formula	system	theory	remark	result
Al/Sc-terminated Al3Sc(111) with one Sc atom 2.6 Å below the surface replaced by P	P relaxes off the site	rev-vdW-DF2	-	h_P above the clean-surface top atomic plane -1.74 Å; displacement Δr of P from its nominal lattice site 1.19 Å; nearest-neighbor P–Al distance 2.43 Å; nearest-neighbor P–Sc distance 2.83 Å; net charge on phosphorus (Bader partitioning) -2.05 e; largest atomic displacement in the host lattice 0.34 Å
the gas-phase dissociative ionization e⁻ + IrO2Cl → IrO2⁺ + Cl + 2 e⁻	-	ωB97M-V//ωB97X-D3(BJ)	not checked against measurements	thermodynamic energy threshold E_thr at 0 K 13.96 eV
the reaction CH3Cl* → CH3* + Cl* on Si/Ti-terminated C54-TiSi2(131) (axes a < b < c)	-	harmonic transition-state theory on RPBE//rev-vdW-DF2	-	log10(k_f/s⁻¹) at 200 °C 8.6; log10(k_f/s⁻¹) at 300 °C 9.6; log10(k_f/s⁻¹) at 400 °C 10.2; log10 of the reverse rate coefficient in s⁻¹ per surface site at 300 °C, for unit coverages of the reacting species -4.9; log10 γ at 300 °C, γ = reaction probability per gas-surface collision -2.9
elementary step *Ti(NH3)Cl2 → *Ti(HCl)(NH2)Cl on the N/Ti-terminated (100) surface of TiN	-	harmonic transition-state theory on RPBE//rev-vdW-DF2	-	log10(k_f/s⁻¹) at 200 °C -2.4; log10(k_f/s⁻¹) at 300 °C 0.3; log10(k_f/s⁻¹) at 400 °C 2.3; 300 °C reverse rate constant, log10(k/s⁻¹) 12.0
the reaction CH3N* → CH3* + N* on Si-terminated PtSi(011) (axes b < a < c)	-	RPBE//rev-vdW-DF2	the surface itself rearranges	forward barrier E_a,fwd, referenced to the adsorbed reactant 2.37 eV
ZnO(0001) (wurtzite, hydroxylated, 5.6 bridging OH/nm²)	Ga atom (in C2H6Ga; bonded to 2 C, and to 2 O of the surface) of the adsorbed product of the step O-H* + GaMe3 → O-GaMe2* + CH4, coverage 0.92 per nm²	r²SCAN ΔSCF on r²SCAN+rVV10 geometries	not checked against measurements; the slab has an unscreened polarization field; the product may have lower forms	chemical shift of the Ga 2p3/2 binding energy referenced to Ga bonded to 3 C in trimethylgallium (TMG) vapor -3.45 eV; initial-state part of the Ga 2p3/2 shift (relative to Ga bonded to 3 C in gaseous GaMe3) -2.32 eV; final-state (screening) part of the Ga 2p3/2 shift (relative to Ga bonded to 3 C in gaseous GaMe3) -1.13 eV
low-density amorphous structure of InGaZnO4 at 4.75 grams per cubic centimetre	Zn atom (bonded to 4 O; 3.54 Å from the defect) at an O vacancy (charge 0; the missing O was bonded to 1 In and 2 Ga; nearest metals Ga at 1.5 Å, In at 1.9 Å, Ga at 2.7 Å, Zn at 3.2 Å and Zn at 3.3 Å)	r²SCAN	not checked against measurements; a learned potential made the glass; with the core hole its sign may differ	Zn 1s BE shift (initial state only) vs. mean Zn BE of the defect-free film 0.11 eV; initial-state chemical shift of the Zn 1s XPS binding energy from the same atom's defect-free value -0.11 eV
H-covered diamond(001)-2×1	reaction H* + H* → H2(g) (recombinative desorption) at the two atoms of one dimer (C-H and C-H), 1.01 nm² cell	ωB97M-V//r²SCAN+rVV10	r2SCAN+rVV10 missed its lab check on barriers; a spin crossing wasn't calculated; its electronic state is in doubt; the saddle may be that of another motion	energy barrier 4.88 eV; energy barrier of the reverse surface reaction, from adsorbed products 1.02 eV; overall activation energy, largest rise from any state to a later one, with desorption included 5.04 eV